DFT results

formula; space group; system; functional; remark; calculated energy band gap [eV]; measured
orthorhombic silicon disulfide; -; +3% uniaxial strain along [100], other dimensions held; optPBE-vdW; -; 2.79; -
Li2RaSiSe4; I-42m; -; HISS; -; 3.32; -
zinc blende aluminum nitride; -; +3% biaxial strain in the (001) plane, other dimensions held; HSE06; -; 4.41; unstrained AlN (zincblende, F-43m): band gap = 5.34 eV
ClF3H2Na2; Pm; +4.5% biaxial strain in the (001) plane, other dimensions held; r2SCAN+rVV10; -; 5.29; -
OsRh2Ta; P4/mmm; -; PBEsol+DMFT; -; 0.00; -
InGaAlAs3; Imm2; -; LMBJ; -; 1.36; -
BF5LiNa; C2/c; -; r2SCAN+D3(BJ); -; 8.04; -
wurtzite cadmium sulphide; -; +3% uniaxial strain along [0001], other dimensions held; r2SCAN; -; 1.48; unstrained CdS (hexagonal, P63mc): band gap = 2.42 eV
V4CrNi; P4/mmm; -; HSE06; -; 0.00; -
GeSi7C2; R3m; -1% biaxial strain in the (0001) plane; HSE06; -; 0.00; -
Ba2LaO6Ru; P-1; -0.5% biaxial strain in the (100) plane; TASK; not the ground state; 1.30; -
ordered La3As1.5P0.5; Cm; -; rev-vdW-DF2; -; 0.00; -
BiIn2SbSe4; P2/m; -; HISS; -; 0.00; -
Au2Cs2HgTe4Zn; C222; -; rev-vdW-DF2; -; 0.96; -
Au3Hf2Rh; P4mm; +1% uniaxial strain along [110], other dimensions held; HSE06; -; 0.00; -
AlF2H; C2/c; -; PBEsol; -; 5.19; -